First-principles data

Compound & Space group & System & Theory & Remark & Result \\
\hline
monoclinic intermetallic AuCu4 & C2/m & - & EV93 & - & mean density of states in a window of roughly ±0.4 eV centred on EF 0.287 states/eV per atom \\
orthorhombic ordered Ta0.75Nb0.25Au2 & Immm & - & PBEsol & - & mean density of states in a window of roughly ±0.4 eV centred on EF 0.347 states/eV per atom; shear modulus (VRH average) 73.75 GPa; Hill-averaged Young's modulus 198.6 GPa; maximum zone-centre vibrational frequency of the computational cell 193.8 cm⁻¹; excess enthalpy over a mechanical mixture of P6/mmm NbAu2 and P6/mmm TaAu2 -1.218 meV/atom; Poisson's ratio from the Hill-averaged bulk and shear moduli 0.346 \\
tetragonal intermetallic TiCo2Ni3Al4 & P4mm & Pb dopant on an Al site (Pb_Al) (site 3 of 4), 1 of 16 replaced & PBEsol & - & mean density of states in a window of roughly ±0.4 eV centred on EF 0.685 states/eV per atom \\
triclinic intermetallic Sr3PtSn3 & P-1 & Sb dopant on a Sn site (Sb_Sn) (next to 1 Pt and 1 Sn), 1 of 12 replaced & mBEEF & - & mean density of states in a window of roughly ±0.4 eV centred on EF 0.388 states/eV per atom \\
triclinic Ge3Mo8Si3Ti2 & P1 & neutral Ti vacancy (V_Ti), supercell of 32 atoms & HSE06 & - & mean density of states in a window of roughly ±0.4 eV centred on EF 0.420 states/eV per atom \\
monoclinic SSb & Cm & - & HSE06+D3(BJ) & doubtful & mean density of states in a window of roughly ±0.4 eV centred on EF 0.065 states/eV per atom \\
SrLaCu2As2 & P-3m1 & Sc substituting for Sr, 1 in 4 & SG4 & - & mean density of states in a window of roughly ±0.4 eV centred on EF 0.476 states/eV per atom \\
orthorhombic NbS6Se2W3 & Imm2 & neutral S vacancy (V_S) (next to 1 Nb and 2 W), supercell of 24 atoms & HSE06+D3(BJ) & - & mean density of states in a window of roughly ±0.4 eV centred on EF 0.188 states/eV per atom \\
hexagonal SbSc2Se & P-6m2 & Sn dopant on a Sb site (Sn_Sb), 1 of 12 replaced & PBEsol & - & mean density of states in a window of roughly ±0.4 eV centred on EF 0.523 states/eV per atom \\
Fe4RhPd4 & I4/mmm & - & SOGGA & - & mean density of states in a window of roughly ±0.4 eV centred on EF 1.003 states/eV per atom; spin polarization near EF -52.80 %; highest spin magnetic moment among all atomic sites 3.039 Bohr magnetons \\
tetragonal intermetallic Ba2Ag3Al4Sn & P-4m2 & neutral Al vacancy (V_Al) (site 1 of 3), supercell of 30 atoms & r2SCAN+SOC & - & mean density of states in a window of roughly ±0.4 eV centred on EF 0.509 states/eV per atom \\
rhombohedral Mg4PtSi2 (magnesium platinum silicide) & R-3m & Ag dopant on a Pt site (Ag_Pt), 1 of 4 replaced & PBEsol & - & mean density of states in a window of roughly ±0.4 eV centred on EF 0.330 states/eV per atom \\